Computed values

Within PBE+U, AgNi₂SbO₄ [#129] is found to have an average volume per atom of 15.7 Å³ per atom.